Computed values

Q: What does HSE06 ΔSCF on r²SCAN+rVV10 geometries give for an O atom (bonded to C, and to Ti of the surface) of intact adsorbed acetic acid on fluorinated anatase TiO₂(101) surface holding 5.2 bridging and 5.2 terminal F per nm² (surface coverage 0.86 nm⁻²) (remark: not checked against measurements)?
A: The O 1s XPS chemical shift referenced to the O atom bonded to C in the free AcOH molecule is 0.98 eV.

Q: What does HSE06 on r²SCAN+rVV10 geometries give for layered hexagonal Al₀.₆₇Sc₀.₃₃N co-doped with 8.33 cat% Zn and 8.33 cat% Hf, held flat (fully relaxed, single Al₂₄Sc₁₆Hf₄Zn₄N₄₈ SQS) (remark: not checked against measurements)?
A: The valence band offset relative to the wurtzite phase (anion-aligned) is 0.72 eV and the conduction band minimum relative to that of the wurtzite phase, anion-aligned is -0.43 eV.

Task: estimate the DFT (r2SCAN) result for an O atom (bonded to 4 Zn; 3.80 Å from the defect) at interstitial H (charge +1; as a hydroxyl; nearest metals Zn at 2.4 Å, Zn at 2.4 Å, Zn at 2.5 Å, Zn at 2.6 Å and Zn at 2.8 Å) in a-GaZnO (Ga:Zn = 1:5) (remark: not checked against measurements; a learned potential made the glass; includes a lasting rearrangement of the glass; without the cell's charged background, about 0.2 eV higher per unit of positive charge; with the core hole its sign may differ).
Answer: O 1s binding energy shift in the initial-state approximation, relative to the O mean in the pristine film 0.52 eV and initial-state contribution to the O 1s binding energy shift, referenced to the same atom with no defect present 0.19 eV

Task: estimate the DFT (r2SCAN) result for an O vacancy with added N near the interface of amorphous Al2O3 on amorphous InGaZnO4 (0.6 Å into the amorphous Al2O3 from interface 1) (remark: one site in one model; a metastable level in HSE06; the passivant doesn't stay bonded at the defect; includes a wider rearrangement of the stack; an unsure charge correction; its depth differs with its charge; the same calculation in HSE06 missed its lab check).
Answer: E_t − E_v (+5/+4), a-InGaZnO₄ 0.86 eV

Q: What does optB88-vdW//rev-vdW-DF2 give for HCO adsorbed on Ru(0001) precovered with 1.3 hfac per nm² (1.59 nm² cell, hfac: hexafluoroacetylacetonate) (remark: the same calculation in rev-vdW-DF2 missed its lab check on clean surfaces)?
A: The ΔE_f (vs. CH₄(g), H₂O(g), H₂(g)) is 1.06 eV.

Task: estimate the r²SCAN-D4//ωB97X-D3(BJ) result for gaseous PtCl2(tmeda) (name: dichloro(tetramethylethylenediamine)platinum) (remark: not checked against measurements).
Answer: vertical IP 7.31 eV, IE_ad 7.25 eV, adiabatic electron affinity (AEA) with the anion as a loose complex of fragments 0.56 eV and anion VDE (anion is a weakly bound complex of fragments) 3.35 eV

Q: What does PBEsol on HSE06 geometries give for the Ga_Al-C_N associate in 2H-aluminum nitride (charge 0, spin 1/2, about C1 symmetry, nucleus: N with 4 Al at 1.89 to 1.91 Å, 3.02 Å from the atom with the most spin)?
A: The isotropic ¹⁴N hfcc is 3.03 MHz, the axial part b of the ¹⁴N hyperfine interaction (A∥ = a_iso + 2b) is 2.52 MHz, the ¹⁴N nuclear quadrupole coupling constant is -0.18 MHz and the Voronoi atomic spin population ρ is 0.048 electrons.

Q: What does PBEsol on HSE06 geometries give for Al on Si's site next to Au on Si's site in diamond cubic Si in Fd-3m (charge 0, spin 1, about C3v symmetry, nucleus: Au with 3 Si at 2.42 Å and 1 Al at 2.56 Å, part of the defect and with the most spin) (remark: the ground state is unsure)?
A: The Voronoi atomic spin population ρ is 0.254 electrons.

Q: What does r²SCAN+rVV10 give for a Si atom (in C2H6ClO3Si; bonded to O, C and Cl, and to O of the surface) of the adsorbed product of the step O-SiMe2Cl* + O3 → O-SiMeCl(OOOMe)* (earlier: SiMe2Cl2 binds at O-H and loses Cl as HCl) on (101) surface of α-cristobalite SiO₂ with a single-silanol density of 4.9 nm⁻² (surface coverage 0.61 nm⁻²) (remark: the product may have lower forms)?
A: The internuclear distance of the silicon-oxygen bond is 1.68 Å, the internuclear distance of the silicon-carbon bond is 1.83 Å, the internuclear distance of the silicon-chlorine bond is 2.04 Å, the adsorbate–surface Si–O bond length is 1.62 Å and the z coordinate relative to the highest non-hydrogen atom of the slab without adsorbate is 1.3 Å.

Q: What does HISS give for O vacancy in a-Ga₂O₃ (sample #4 (180 atoms), Fermi level at the CBM, relative to ½O₂) (remark: a learned potential made the glass; not checked against measurements)?
A: The formation energy at the most stable site in charge state +2 is 4.36 eV.

Q: What does r²SCAN+rVV10 give for wurtzite ZnO with Y on 12.5% of the cation sites and compensating vacancies on 6.25% of the cation sites (stress-free, one quasi-random Zn39Y6O48 cell)?
A: The mean q_B(Zn) is 1.28 e, the mean q_B(Y) is 2.19 e and the mean q_B(O) is -1.31 e.

Q: What does hybrid DFT (HSE06) give for Ti on Si's site near the interface of SiO2 on the polar faces of 4H-SiC (1.3 Å into the amorphous SiO2 from interface 2, the C face, (000-1), of 4H-SiC against SiO2, at a site bonded to 1 C + 3 O) (remark: one site in one model; this method missed its lab check)?
A: The isotropic 47Ti hyperfine splitting constant of the atom bearing the most spin density, in the -1 charge state is 15.1 MHz.

Task: estimate the hybrid DFT (HSE06) result for Al on Zr's site next to Y on Zr's site in HfZrO4 in Pc (polar orthorhombic phase, Hf and Zr in alternate (001) planes, charge -1, spin 1/2, about C1 symmetry, nucleus: Y with 8 O at 2.14 to 3.04 Å, part of the defect, 2.58 Å from the atom with the most spin) (remark: this charge is never the stable one).
Answer: Voronoi atomic spin population ρ 0.001 electrons, l = 1 component of the spin population in the atom's PAW sphere 0.002 electrons, d-orbital spin population in the atom's PAW sphere -0.001 electrons and f component of the site's PAW-sphere spin magnetisation 0.001 electrons

Task: estimate the PBE0-D4//rev-vdW-DF2 result for the sublimation 1/2 Ga2(C5H4N)2(Me)4(s) → GaC7H10N(g) (C5H4N has SMILES [c-]1ccccn1) (molecular crystal in C2/c with Z = 4 in the primitive cell, ordered approximant of a disordered structure) (remark: the same calculation in rev-vdW-DF2 missed its lab check on differences between like compounds).
Answer: static sublimation energy without vibrational contributions 173.7 kJ mol⁻¹ and solid-to-gas enthalpy change at 298 K 165.5 kJ mol⁻¹

Task: estimate the RPBE//rev-vdW-DF2 result for the loss of Cl from the adsorbed amidinate complex Al(Me-amd)Cl to form Al(Me-amd)* + Cl* on RuAl(110) with a mixed Al–Ru top layer (Me-amd: N,N'-dimethylacetamidinate) (remark: this method puts whole depositions too far uphill).
Answer: energy of reaction with all species adsorbed separately -0.23 eV

Q: What does r²SCAN with HSE06 band edges give for a Co_Ti center in Pb₂ZrTiO₆ (PZT 50/50) in R3m (remark: not converged with the cell's size; less sure for a partly filled d or f shell; the host's gap is unsure; this method missed its lab check)?
A: The (4+/1+) charge transition level above the VBM is 0.42 eV and the (4+/1+) charge transition level below the CBM is 3.46 eV.